Formula & Space group & Method & Absorption cross section per unit volume of a small sphere in water from 400 to 700 nm [μm²/μm³] & Absorption cross section per unit volume of a small sphere in water from 700 to 1350 nm [μm²/μm³] \\
\hline
DyCu₃Mn₄O₁₂ & Im-3 & r2SCAN+U & 7.6 & 3.4 \\
Sc₂Bi & P4/nmm & DFT-r2SCAN & 13 & 6.5 \\
BiRh₂Te₃ & P-3m1 & r2SCAN+rVV10 & 15 & 5.4 \\
ScNi₂Al₄ & Pnma & DFT-r2SCAN & 15 & 6.3 \\